{"formula": "SnS-structured monolayer GeSe", "case": "at -4% biaxial strain, uniform polarization reversal at fixed lattice, at the transition state", "xc": "r²SCAN+rVV10", "remark": "not checked against measurements", "smallest Ge-Se separation for Ge atoms having 5 neighbors [Å]": 2.49, "longest Ge–Se bond length (5-fold coordinated Ge) [Å]": 3.16}